DFT results

Task: estimate the r2SCAN+rVV10 result for PdCo2La6 in P-31m.
Answer: λ_dip (reflectance) 570 nm and R_min at the reflectivity dip 50 %

Task: estimate the r²SCAN result for MgCuAg2 in Fm-3m.
Answer: λ_dip (reflectance) 410 nm and R_min at the reflectivity dip 38 %

Task: estimate the r2SCAN+rVV10 result for La2NTe in P4/nmm.
Answer: λ_dip (reflectance) 630 nm and R_min at the reflectivity dip 14 %

Task: estimate the r²SCAN result for Sc4RuPt3 in I4/mmm.
Answer: λ_dip (reflectance) 400 nm and R_min at the reflectivity dip 33 %